Simulation summary

According to r2SCAN on r2SCAN+rVV10 geometries, the reaction Ge-Se + HF → Ge-F + H-Se of one molecule with one Ge-Se bond in amorphous GeSe (mean over 3 typical bonds) (remark: the same calculation in r2SCAN+rVV10 missed its lab check on reaction energies; a learned potential made the glass; many such bonds gave no path; at some sites the attacked bond doesn't fully break) has an energy of reaction from the separated gas molecule and glass, negative when energetically favored of 0.72 eV.
According to r2SCAN+rVV10//rev-vdW-DF2, conversion of surface-bound cyclo[CCH2CHCHCCH2CHCH] to cyclo[CCH2CHCHCCHCHCH] by O adatoms, with OH* as co-product, on Rh(100) (remark: not checked against measurements) has a surface reaction energy ΔE, each adsorbate in its own cell of -0.15 eV.
At the optB88-vdW//rev-vdW-DF2 level, the reaction TiF2* → TiF* + F* on Al-terminated γ-TiAl(110) precovered with 17.5 Al per nm² (slab area 1.37 × 10⁻¹⁴ cm² per cell) (remark: this method puts whole depositions too far uphill) shows a surface reaction energy ΔE, each adsorbate in its own cell of 0.08 eV.
According to r2SCAN+rVV10, the reaction Br* + H* → HBr(g) (recombinative desorption) at two neighbouring top atoms (Si-Br and Si-H) on otherwise H-covered Si(111) (1.15 nm² cell) (remark: not checked against measurements) has an energy of the separated products relative to the initial state of 3.29 eV, a reaction energy to the adsorbed products, before desorption of 3.10 eV and an energy change on desorption of the product molecule (adsorbed → gas) of 0.19 eV.
According to rev-vdW-DF2, CH3OH* → CH3O* + H* on EtCp-precovered Ir(111) (1.9 EtCp/nm²) (slab area 1.61 × 10⁻¹⁴ cm² per cell) (remark: not checked against measurements) has a surface reaction energy ΔE, each adsorbate in its own cell of 0.17 eV.
According to rev-vdW-DF2, the reaction HI* → H* + I* on Si-terminated CoSi2(111) (remark: not checked against measurements) has a surface reaction energy ΔE, each adsorbate in its own cell of -1.45 eV.
At the rev-vdW-DF2 on r2SCAN+rVV10 geometries level, the reaction Si-N + CH3OH → Si-OCH3 + H-N of one molecule with one Si-N bond in amorphous Si28B24N54C8H10 cell representing SiBCN with 8 at.% H (for cleavage of one 1.84 Å bond chosen for its low transition- and final-state energies, with attack on Si bound to 4 N and the leaving N bridging 3 Si at 108° and 129° to the cleaved bond) (remark: the same calculation in r2SCAN+rVV10 missed its lab check on reaction energies; the glass is a bond-switching model; this glass's gap and easiest reactions may be those of defects) shows an energy of reaction from the separated gas molecule and glass, negative when energetically favored of -1.91 eV.
According to rev-vdW-DF2//r2SCAN+rVV10, the etch step *AlF + HF(g) → *AlF-F + H (on 1 O), where F is shared with Al (HF splitting its H-F bond; once the site has reacted with 1 HF) on bare α-Al2O3(1-102) (1.22 nm² cell) (remark: not checked against measurements) has a relative energy of the product (separated reactants = 0) of -1.01 eV.
According to r2SCAN+rVV10//rev-vdW-DF2, the reaction Zr(CH3NCH2)* → Zr* + CH3NCH2* on Al-terminated D023-ZrAl3(110) (remark: this method puts whole depositions too far uphill) has a surface reaction energy ΔE, each adsorbate in its own cell of 0.77 eV.
At the r2SCAN+rVV10//rev-vdW-DF2 level, the decomposition of adsorbed HfBr4 to adsorbed HfBr3 and adsorbed Br on silicon-terminated HfSi(210) (indexed with b < c < a) (remark: this method puts whole depositions too far uphill) shows a surface reaction energy ΔE, each adsorbate in its own cell of -0.04 eV.
According to PBE0-D3(BJ) on r2SCAN+rVV10 geometries, the reaction Al-O + HF → Al-F + H-O of one molecule with one Al-O bond in amorphous MgAl2O4 network (at a single typical bond 1.73 Å long, where the attacked aluminum has 4 Al–O bonds and the leaving oxygen has 2 O–Al and 2 O–Mg bonds, the reacting one at 118°, 127° and 130° to the others) (remark: the same calculation in r2SCAN+rVV10 missed its lab check on reaction energies; a learned potential made the glass; other bonds change too; the search is unsure in glasses with a metal; the molecule falls apart with no barrier; the attacked bond doesn't fully break) has an energy of reaction from the separated gas molecule and glass, negative when energetically favored of -0.46 eV.
At the r2SCAN+rVV10//rev-vdW-DF2 level, COH(ads) → CO(ads) + H(ads) on RuAl(110) with mixed Al/Ru termination (remark: not checked against measurements; the slab's lower magnetic state isn't used) shows a surface reaction energy ΔE, each adsorbate in its own cell of -1.10 eV.
According to r2SCAN on r2SCAN+rVV10 geometries, the reaction Sn-O + H2 → Sn-H + H-O of one molecule with one Sn-O bond in amorphous ZnSnO3 (at one 1.96 Å bond picked for a low product, with the attacked Sn bonded to 5 O, and the leaving O to 1 Sn and 2 Zn at angles of 110° and 112° to the bond) (remark: the same calculation in r2SCAN+rVV10 missed its lab check on reaction energies; a learned potential made the glass; other bonds change too; the search is unsure in glasses with a metal; reducing the cations instead may be far more favourable; the attacked bond doesn't fully break) has an energy of reaction from the separated gas molecule and glass, negative when energetically favored of 0.17 eV.
At the RPBE//r2SCAN+rVV10 level, the etch step *RuCl + *Cl → RuCl2(g) (the Ru is an adatom, and takes Cl from the terrace) on Ru(10-10) with 1.1 Cl per nm² on its terrace (0.92 nm² cell) (remark: not checked against measurements; its electronic state is in doubt; r2SCAN+rVV10's magnetism here may be an artefact; the open-shell product is less sure) shows a ΔE to the separated products of 4.67 eV, an energy of the desorbed gaseous product relative to its adsorbed state of 4.31 eV and a desorption energy of the gaseous product from its lowest adsorbed form found of 4.61 eV.
At the optB88-vdW//rev-vdW-DF2 level, CH3CH_ads → CH3C_ads + H_ads on aluminum-terminated Ni2Al3(10-11) (remark: not checked against measurements) shows a surface reaction energy ΔE, each adsorbate in its own cell of -0.42 eV.
According to RPBE//rev-vdW-DF2, the reaction CHCHCCHCHC* → CHCCHCHC* + CH* on Pt(111) (remark: not checked against measurements) has a surface reaction energy ΔE, each adsorbate in its own cell of -0.15 eV.